4H-SiC (P63mc), B on C's site next to interstitial F, 4H polytype, charge 0, Cs symmetry by r²SCAN => bond length B-F (at the defect) 1.479 Å, net spin moment 0 μB